We ran r2SCAN on a (001) thin film of cobalt (thickness t ≈ 10 Å) and found that its net moment is 1.85 μB per atom.